DFT results

With DFT (r2SCAN), we obtain for LuNbO4 (space group P2/c) a mean longitudinal optical phonon energy of 71 meV. With DFT (r2SCAN), we obtain for MgScRhO4 (space group Imma) a mean longitudinal optical phonon energy of 67 meV. Calculations on La2Cu2O2SeS (space group P4mm) with DFT (r2SCAN) yield a mean longitudinal optical phonon energy of 38 meV. Calculations on Mg2B24C (space group P-4n2) with DFT (r2SCAN) yield a mean longitudinal optical phonon energy of 32 meV. Calculations on ZnIn2S4 (space group P63mc) with r²SCAN+rVV10 and r²SCAN yield a mean longitudinal optical phonon energy of 33 meV. With DFT (r2SCAN), we obtain for SiO2 (space group P21/c) a mean longitudinal optical phonon energy of 104 meV. Calculations on MgCdSi2P4 (space group I-4) with DFT (r2SCAN) yield a mean longitudinal optical phonon energy of 48 meV. With DFT (r2SCAN), we obtain for Ag2In2SiS6 (space group Cc) a mean longitudinal optical phonon energy of 25 meV.